First-principles data

compound  functional  remark  Gibbs adsorption energy within the harmonic approximation at 200 °C and 10 Pa [eV]  Gibbs adsorption energy within the harmonic approximation at 300 °C and 10 Pa [eV]  Gibbs adsorption energy within the harmonic approximation at 400 °C and 10 Pa [eV]
cyclo-CH$_2$CH$_2$CH$_2$CH$_2$CHCH adsorbed on Ru(10-15)  RPBE//rev-vdW-DF2  the same calculation in rev-vdW-DF2 missed its lab check on binding energies  0.62  0.88  1.14
W(110) with adsorbed WOF  optB88-vdW//rev-vdW-DF2  the same calculation in rev-vdW-DF2 missed its lab check on binding energies  -4.83  -4.54  -4.25